Calculated properties

| crystal | theory | remark | log10 of the forward rate constant in s⁻¹ (200 °C) | log10 of the forward rate constant in s⁻¹ (300 °C) | log10 of the forward rate constant in s⁻¹ (400 °C) | log10 of the backward rate constant in s⁻¹ (300 °C, per site at unit coverages) | log10 of the reaction probability per collision from the gas (300 °C) |
|---|---|---|---|---|---|---|---|
| reaction Si2Cl6* → 2 SiCl3* on Si-terminated C49-TiSi2(021) (axes a < c < b) | harmonic transition-state theory on rev-vdW-DF2 | this method missed its lab check on barriers; only an estimate, as no saddle converged; further bonds break past the saddle | 4.3 | 5.6 | 6.6 | -5.3 | -7.6 |